First-principles data

formula & theory & remark & dissociation energy at 0 K [eV] \\
\hline
dissociation of AgBr⁻ into Ag and Br⁻ in the gas phase & ωB97M-V//ωB97X-D3(BJ) & not checked against measurements & 1.07 \\
gas-phase dissociation Ti(vinyl)(OMe)3⁻ → Ti(vinyl)(OMe)2⁻ + OCH3 & ωB97M-V//ωB97X-D3(BJ) & not checked against measurements; a ground state's spin is unsure & 4.38 \\
gas-phase dissociation AlCl2(OEt)⁻ → AlCl(OEt)⁻ + Cl & ωB97M-V//ωB97X-D3(BJ) & not checked against measurements & 3.85 \\
AlF$_2$⁺ → F⁺ + AlF in the gas phase & ωB97M-V//ωB97X-D3(BJ) & not checked against measurements & 13.16 \\